## YPdZnGe2 in I-4m2, Sb substituting for Ge, 1 in 10
PBEsol results
remark: doubtful
ΔE_sub: 0.70 eV

## alpha-GeSe in Pnma, C on the Se site (CSe), 1 in every 16 substituted
HSE06 results
remark: doubtful: it includes the strain energy of another functional's geometry
ΔE_sub: 4.06 eV

## Ti-Zn-Ga compound Ti12ZnGa3 in P4/mmm, In on the Ga site (InGa) (site 2 of 2), 1 in every 6 substituted
BEEF-vdW results
remark: doubtful: it includes the strain energy of another functional's geometry
ΔE_sub: 0.98 eV

## Ge9C in R3m, Si substituting for Ge (site 8 of 9), 1 in 36
r2SCAN results
ΔE_sub: -0.36 eV